RuMoTi2 (space group P4/mmm, tetragonal) by TM -> density of states within about 0.2 eV of the Fermi level 0.810 states/eV per atom, mean Fermi velocity 4.779 10⁵ m/s